a-InGaZnO4 model prepared by cooling at 270 K/ps, O atom (bonded to 3 Ga at 1.85 to 1.98 Å), quenched, defect-free, sample ID 6 by LAK on r²SCAN geometries (remark: such values missed their lab check; a learned potential made the glass) → quadrupole coupling C_Q of ¹⁷O 4.54 MHz